Simulation summary

At the PET-MAD level, Zn5SeS4 in I-4m2 (temperature: 1200) shows a maximum minus minimum axial CTE (300–1200 K, uMLIP MD) of 0.5 10⁻⁶/K.